formula, system, functional, remark, result
a-HfO2 with a surface OH coverage of 6.7 per nm², "reaction [C4H4N]* + HfCl4 → Cl* + [C4H4N]HfCl3 at a full inhibitor layer of pyrrole (bound by pyrrole + OH* → C4H4N* + H2O; 3.3 per nm²), less one molecule per cell,, 1.19 nm² cell", HSE06-D3(BJ)//r2SCAN+rVV10, not checked against measurements; in the adsorbed product the ligand only bridges to the surface; one patch of a glass that a learned potential made, reaction energy (from the separated reactants to the adsorbed products) -1.20 eV
gaseous Ni(vtms)(CO)2, name: dicarbonyl(vinyltrimethylsilane)nickel, PBE0-D3(BJ)//ωB97X-D3(BJ), not checked against measurements; the double hybrid and the other functionals disagree, vertical ionization energy 7.74 eV; adiabatic ionization energy 7.31 eV
CCHCHCHC* → CHCHCHC* + C* on the Si/Ti-terminated C54-TiSi2(131) surface (a < b < c), -, r2SCAN+rVV10//rev-vdW-DF2, the same calculation in rev-vdW-DF2 missed its lab check, activation barrier from the adsorbed reactant 1.85 eV
"amorphous multicomponent oxide with In, Ga and Zn cations in a mole ratio of 5:1:6", "O atom (bonded to 1 In and 3 Zn; 3.23 Å from the defect) at interstitial H (charge +1; as a hydroxyl; nearest metals Zn at 2.2 Å, Zn at 2.3 Å, Zn at 2.4 Å, In at 2.8 Å and In at 2.9 Å)", HSE06 on r2SCAN geometries, such values missed their lab check; a learned potential made the glass, quadrupole coupling C_Q of ¹⁷O 1.20 MHz